Simulation summary

1. free-standing rhombohedral (R3) HfO2(111) slab with 5 cation layers, indexed on a 5.1 × 5.1 × 5.1 Å cell, 1×2 cell, with 1 × (O²⁻ added on the positive face and O²⁻ taken off on the negative face) per 88 Å² cell, faces named by its polarization as cut: LDA on r²SCAN+rVV10 geometries (remark: not checked against measurements; the film left that phase as it relaxed, and what it became depends on the search; rough, as the bare film leaves this phase) reaction energy per pair of charges placed on the surfaces, relative to the clean slab (negative if favourable) -1.031 eV
2. a free-standing (100) film of 8 cation layers cut from tetragonal (P42/nmc) ZrO2, indexed on a 3.6 × 3.6 × 5.2 Å cell, with 3 × (O added as a peroxide) on each face per 37 Å² cell: LDA on r²SCAN+rVV10 geometries (remark: not checked against measurements; it may have no barrier to the lower form; rough, as the bare film leaves this phase; only metastable) ΔE_rxn for bare film + O2 → surface peroxide, per O added (negative if exothermic) 0.246 eV
3. a free-standing (001) film of 6 cation layers cut from polar orthorhombic (Pca21) Hf0.5Zr0.5O2, polar axis c, Hf and Zr in alternate planes, with 1 × (NH2⁻ added on the positive face and H⁺ added on the negative face) per 26 Å² cell: HSE06 on r²SCAN+rVV10 geometries (remark: not checked against measurements; rough, as the bare film leaves this phase) reaction energy relative to the bare film per pair of charges added to the surfaces, with uptake of NH3 (negative if favorable) -0.151 eV